RPBE-D3//r2SCAN+rVV10 predicts that NO adsorbed on amorphous HfO2 with 6.7 F per nm² (coverage 0.84 per nm², intact) (remark: not checked against measurements; one small patch, and a learned potential made the glass; the surface is metastable, as it has a lower form) has an adsorption energy E_ads (negative = exothermic) of -0.35 eV.